Q: What does DFT (r2SCAN) give for Ni2BeGe [No. 225]?
A: The dissimilarity of the filled nickel d states to those of palladium is 0.29 eV.

Q: What does DFT (r2SCAN) give for Ni2VGa [No. 225]?
A: The dissimilarity of the filled nickel d states to those of palladium is 0.51 eV.

Task: estimate the DFT (r2SCAN) result for ZrNi4Si3 [No. 123].
Answer: dissimilarity of the filled nickel d states to those of palladium 0.40 eV

Task: estimate the DFT (r2SCAN) result for ZrNiSi [No. 62].
Answer: dissimilarity of the filled nickel d states to those of palladium 0.57 eV

Task: estimate the r2SCAN+rVV10 result for ScNi2B2 [I4/mmm].
Answer: dissimilarity of the filled nickel d states to those of palladium 0.44 eV

Task: estimate the DFT (r2SCAN) result for YNiSi2 [No. 63].
Answer: dissimilarity of the filled nickel d states to those of palladium 0.52 eV

Task: estimate the r2SCAN+rVV10 result for TaNi2Si2 [No. 139].
Answer: dissimilarity of the filled nickel d states to those of palladium 0.27 eV

Q: What does DFT (r2SCAN) give for LaNiSi2 [No. 63]?
A: The dissimilarity of the filled nickel d states to those of palladium is 0.68 eV.

Q: What does DFT (r2SCAN) give for ZrNi4B [No. 191]?
A: The dissimilarity of the filled nickel d states to those of palladium is 0.23 eV.

Q: What does DFT (r2SCAN) give for WRe2Ni [Cmcm]?
A: The dissimilarity of the filled nickel d states to those of palladium is 0.48 eV.

Q: What does DFT (r2SCAN) give for Ni2Si [C2/m]?
A: The dissimilarity of the filled nickel d states to those of palladium is 0.22 eV.

Task: estimate the DFT (r2SCAN) result for ZrNbNi4Si4 [No. 123].
Answer: dissimilarity of the filled nickel d states to those of palladium 0.26 eV